{"compound": "gas-phase reaction Pd(acac)2 + NH3 → Pd(NH2)(acac) + Hacac", "system": "acac: acetylacetonato", "method": "CCSD(T)//PBE0-D3(BJ)", "remark": "not checked against measurements", "molar enthalpy of reaction, Δ_rH_m, at 298 K [kJ mol⁻¹]": 171.4}
{"compound": "gas-phase reaction MoOF4 + Si(OH)2(OSiH3)2 → MoO(OSi(OH)(OSiH3)2)F3 + HF", "system": "second reactant: a molecular model of a geminal silanol; surface modeled: silica", "method": "PBE0-D3(BJ)//ωB97X-D3(BJ)", "remark": "not checked against measurements; the new group bends back onto the metal, which a surface may not allow", "H(products) − H(reactants) at 298 K [kJ mol⁻¹]": -11.2}
{"compound": "the gas-phase insertion Nb(CH3)3Cl2 + SiH2 → Nb(SiH2Cl)(CH3)3Cl", "method": "PBE0-D3(BJ)//ωB97X-D3(BJ)", "remark": "the same calculation in ωB97M-V missed its lab check on transition metals' reaction enthalpies; the bond is only partly broken in the product", "H(products) − H(reactants) at 298 K [kJ mol⁻¹]": -187.1}
{"compound": "gas-phase reaction MoH2Cp2 + Si(OH)(OSiH3)3 → MoH(OSi(OSiH3)3)Cp2 + H2", "system": "second reactant: a molecular model of a lone silanol; surface modeled: silica", "method": "ωB97M-V//ωB97X-D3(BJ)", "remark": "not checked against measurements", "H(products) − H(reactants) at 298 K [kJ mol⁻¹]": -17.4, "ΔG_rxn (100 °C, 1 bar) [kJ mol⁻¹]": 20.0, "ΔG_rxn (200 °C, 1 bar) [kJ mol⁻¹]": 29.8, "ΔG_rxn (300 °C, 1 bar) [kJ mol⁻¹]": 39.2, "ΔG_rxn (400 °C, 1 bar) [kJ mol⁻¹]": 48.5}